[r2SCAN on r2SCAN+rVV10 geometries] hydroxylated α-Al₂O₃(1-102) surface with 4.1 terminal and 4.1 bridging OH groups per nm², surface Al atom (bonded to 5 O, and to C of the adsorbate; 1.6 Å below the adsorbate-free surface's top heavy atom) beside reacted AlMe3 (split into C2H6Al (on Al and O) and CH3 (on Al)), surface coverage 0.82 nm⁻² (remark: other products may be lower): Bader charge of Al (ground state) = 2.49 e, Bader charge of Al (with the core hole, counting its charge) = 2.83 e